Calculated properties

compound	system	theory	remark	free-surface segregation energy from its most stable form, which pushes one Ni off its site into an interstice, in bulk NiSi (negative if bound) (solute on the TaN fracture surface) [eV]
interstitial O at the coincidence interface of Pnma NiSi(010) with Ta-terminated WC-type TaN(0001)	one solute atom per 1.42 nm², matched at 5:19 surface cells, rotated by 7.4°, TaN strained by 3.5% and -3%	DFT-r2SCAN	not checked against measurements; an idealized interface, with no sites tried inside the TaN; the host has moments that may be an artifact; the conductor would break within itself first	-5.62